{"formula": "MnCoB", "sg": "Ima2", "xc": "r2SCAN", "magnetization M [μ_B/atom]": 1.4}
{"formula": "LaPtBN", "sg": "P4/nmm", "xc": "r2SCAN", "V/N [A^3/atom]": 14}